Computed values

formula; symmetry; method; result
AgZn5C3; P6mm; r2SCAN; net spin moment 0.00 μB per atom
ZrIBr; P31m; r2SCAN; incompressibility 16 GPa
YZrCo4; F-43m; PBEsol; formation energy per atom -0.25 eV atom⁻¹
YCuAlP; P-4m2; r2SCAN+rVV10; average volume per atom 18.3 Å3/atom
TiTaO3; P21; r2SCAN+U; "crystallographic density Dx 7.86 g/cm3; formation energy with respect to competing phases 63 meV atom⁻¹; density of states at the Fermi energy 0.21 per eV per atom"
MgInAlSiS6; P3_1; r2SCAN; formation energy per atom -1.05 eV atom⁻¹
Ba4CaGe; Cm; r2SCAN; computed bandgap 0.00 eV
RuSi3; C2/m; r2SCAN; computed bandgap 0.00 eV
Ga2SiS5; I-42d; r2SCAN+rVV10; average volume per atom 21.1 Å3/atom
OsSb2O6; C2/c; HSE06; formation energy per atom -1.15 eV atom⁻¹
ordered Rb0.25K0.5Li0.25Ge0.5Si0.5; Pnma; r2SCAN; net spin moment 0.00 μB per atom
BiAl2O5; Pnma; r2SCAN+rVV10; net spin moment 0.00 μB per atom